DFT results

FeK₆F₁₂ in R3̄ by r2SCAN+U -> heat of formation -2.48 eV per atom
Sn₂Au₃Ca₃ in Cmcm by r²SCAN -> heat of formation -0.73 eV per atom
12H-Ru₂Cr₂Ba₆Na₂O₁₇ by r²SCAN -> heat of formation -2.42 eV per atom
Tl5AtCl4 in C2/m by r2SCAN+rVV10 -> heat of formation -1.05 eV per atom